{"compound": "K₂GeSi₆O₁₅", "space_group": "Cc, no. 9", "method": "r2SCAN + SOC", "spin splitting of the valence band [meV]": 1, "SOC-induced conduction-band spin splitting [meV]": 0.00}
{"compound": "double perovskite Sr₂DyNbO₆", "method": "DFT (r2SCAN)", "atomic volume [Å3/atom]": 14}
{"compound": "ScMn₆Al₆", "space_group": "Imm2, no. 44", "method": "DFT (r2SCAN)", "atomic volume [Å3/atom]": 15}
{"compound": "C6H6AgBF4N4", "space_group": "Pc", "method": "r2SCAN+rVV10", "energy separation between the two highest valence bands [eV]": 0.13}
{"compound": "Na3Hg2", "space_group": "P42/mnm", "method": "DFT (r2SCAN)", "computed fundamental gap including spin–orbit effects [eV]": 0.00}
{"compound": "CoVTe₄", "space_group": "P2/m, no. 10", "method": "r2SCAN+rVV10", "average net Bader charge per Co atom [e]": 0.17, "average net Bader charge per V atom [e]": 1.10, "average net Bader charge per Te atom [e]": -0.32}
{"compound": "PdPtTe₃", "space_group": "R-3m, no. 166", "method": "r2SCAN+rVV10", "400–700 nm absorption cross section per volume of a sphere in water in the small-particle limit [μm²/μm³]": 18, "700–1350 nm absorption cross section per volume of a sphere in water in the small-particle limit [μm²/μm³]": 3.5}
{"compound": "SrIn₂I₄", "space_group": "C2/m, no. 12", "method": "r2SCAN+rVV10 shifted to the HSE06 gap", "long-wavelength limit of the optical refractive index n_∞": 2.29, "electronic part of the relative permittivity (ε_el)": 5.25, "index of refraction n for 589 nm light": 2.48, "birefringence Δn at long wavelengths": 0.174, "birefringence (λ = 589 nm)": 0.305, "reciprocal dispersive power": 7.9}
{"compound": "Sc₄Co₂Ga₅", "space_group": "P2/m, no. 10", "method": "DFT (r2SCAN)", "EFG tensor eigenvalue V_zz for Co [×10²¹ V/m²]": -3.65, "Co quadrupolar asymmetry parameter η_Q": 0.90, "magnitude of the Co quadrupole coupling constant [MHz]": 37.1, "highest-frequency Co NQR line [MHz]": 7.26}
{"compound": "NaAuSnTe2", "space_group": "P2/c", "method": "r2SCAN+rVV10", "L*": 70, "a* value": 0.00, "color parameter b*": -4, "chroma C*": 5}
{"compound": "V₂Ni₉As", "space_group": "P4/mmm, no. 123", "method": "DFT (r2SCAN)", "n(As 4p) per atom summed over filled states": 3.9, "occupied As 4p band centre relative to E_F [eV]": -5.57}
{"compound": "LaAuZn4", "space_group": "Cmcm", "method": "DFT (r2SCAN)", "interband ε_2 at 3 eV": 9.3, "interband ε_2 at 5 eV": 5.9}
{"compound": "CuCoS2", "space_group": "R-3m", "method": "r2SCAN shifted to the HSE06 gap", "computed offset of the absorption onset above the band gap [eV]": 1.20, "direct absorption edge (α = 10 μm⁻¹) [eV]": 2.59, "α_direct at λ = 589 nm [per μm]": 0.00, "limiting efficiency of a 0.5-micrometre-thick solar cell based on the direct absorption spectrum [%]": 5.3}
{"compound": "Ni₂Pt₉Au", "space_group": "P4/mmm, no. 123", "method": "DFT (r2SCAN)", "size of the spin moment per nickel atom with spin-orbit interaction included [Bohr magnetons]": 1.06}
{"compound": "Zr₈Al", "space_group": "I4/mmm, no. 139", "method": "DFT (r2SCAN)", "400–700 nm absorption cross section per volume of a sphere in water in the small-particle limit [μm²/μm³]": 15, "700–1350 nm absorption cross section per volume of a sphere in water in the small-particle limit [μm²/μm³]": 4.1}
{"compound": "Ca₂Ir₃Ge₅", "space_group": "Ibam, no. 72", "method": "DFT (r2SCAN)", "n(Ir 5d) per atom summed over filled states": 8.2, "occupied Ir 5d band centre relative to E_F [eV]": -3.21, "n(Ge 4s) per atom summed over filled states": 1.5, "occupied Ge 4s band centre relative to E_F [eV]": -9.21, "n(Ge 4p) per atom summed over filled states": 2.9, "occupied Ge 4p band centre relative to E_F [eV]": -3.90}